Nb4N3 in I4/mmm, #139, fluorine trapped by the nitrogen vacancy, lowest-energy N site; RPBE on rescaled r2SCAN geometries (remark: not checked against measurements; the lowest interstitial has a host atom off its site, which may take a high barrier to reach); log₁₀ cv for 50% F trapping at 100 °C (cv in vacancies per host atom) -11.3; log₁₀ cv for 50% F trapping at 400 °C (cv in vacancies per host atom) -6.2; log₁₀ cv for 50% F trapping at 800 °C (cv in vacancies per host atom) -3.8
NiSi2 in Fm-3m, F trapped at a vacancy of Ni; r2SCAN+rVV10 on rescaled r2SCAN geometries (remark: not checked against measurements); log₁₀ cv for 50% F trapping at 100 °C (cv in vacancies per host atom) -11.9; log₁₀ cv for 50% F trapping at 400 °C (cv in vacancies per host atom) -7.3; log₁₀ cv for 50% F trapping at 800 °C (cv in vacancies per host atom) -5.1